{"compound": "B on the Si site at the coincidence interface between B20 CoSi(001) and Ti-terminated TiN(111)", "system": "one solute atom per 1.15 nm², matched at 6:15 surface cells, rotated by 0°, TiN strained by 1.5% and -2.4%", "method": "r2SCAN", "remark": "not checked against measurements; an idealized interface, with no sites tried inside the TiN; the host has moments that may be an artifact; the interface was relaxed in a higher electronic state; the conductor would break within itself first", "substitutional-solute segregation energy to the CoSi fracture surface from bulk CoSi (negative for favorable segregation) [eV]": -0.26}
{"compound": "Si substituted on the Co site in the B20 CoSi(001)/O-terminated low-quartz SiO2(0001) coincidence interface", "system": "one antisite atom per 1.54 nm², matched at 8:7 surface cells, rotated by 0°, SiO2 strained by 2.9% and 1.8%", "method": "r2SCAN", "remark": "not checked against measurements; an idealized interface, with no sites tried inside the SiO2; the partner has distorted; the host has moments that may be an artifact; the interface was relaxed in a higher electronic state; the conductor would break within itself first; the fracture surfaces are metastable; the bare oxygen-rich face may have a lower form", "free-surface segregation energy of an antisite atom in CoSi, segregated to the CoSi fracture surface (negative if bound) [eV]": -3.78}